Simulation summary

We ran DFT (PBE) on zircon-type ScVO4 (I41/amd) and found that its formation energy per atom is -2.9 eV atom⁻¹.

When defect chalcopyrite Ga₂MnSe₄ is calculated with r2SCAN meta-GGA, the formation energy per atom is -0.8 eV atom⁻¹.